Computed values

We ran rev-vdW-DF2 on the Ge_Ni defect 0.1 Å beneath the Ni/Si-terminated (010) surface of NiSi (off-site relaxation of Ge, indices for a cell with b < a < c) (remark: this method missed its lab check on pure metals) and found that its substitution energy of Ge for Ni relative to solid Ge and ferromagnetic bulk Ni is 0.54 eV and its segregation energy ΔE_seg referenced to a like site 5.0 Å beneath the surface (negative values favour this site) is -2.59 eV.

We ran BEEF-vdW on rescaled rev-vdW-DF2 geometries on Rh in place of one Si atom in the top plane of the Si-terminated C49-TiSi2(021) surface (axes a < c < b, Rh relaxes off the site) (remark: the same calculation in rev-vdW-DF2 missed its lab check on pure metals; the real surface would probably be partly covered by its own adatoms; not fully relaxed) and found that its Rh_Si defect formation energy with chemical potentials from solid Rh and solid Si is 0.05 eV and its segregation energy ΔE_seg referenced to a like site 5.4 Å beneath the surface (negative values favour this site) is -0.60 eV.